Simulation summary

r2SCAN+rVV10 gives the short-circuited CoSi$_2$/o-Hf$_{0.5}$Zr$_{0.5}$O$_2$/CoSi$_2$ heterostructure (polar Pca2_1 phase, Si-terminated electrodes, all layers (001)-oriented) (8 cation planes thick, ordered alloy, fluorite-type CoSi2 strained to fit the film, abrupt single-domain model, polarization counted from cubic fluorite, with 1 O removed for each outermost cation at its top interface, polarized away from the top interface, at the interface that the polarization points toward) (remark: not checked against measurements; the electrode is strained by up to 5.1%) an areal density of contacts from the film's Zr to the electrode's Si of 15.1 per nm², a shortest length of contacts from the film's Zr to the electrode's Si of 2.82 Å and a mean length of contacts from the film's Zr to the electrode's Si of 2.93 Å.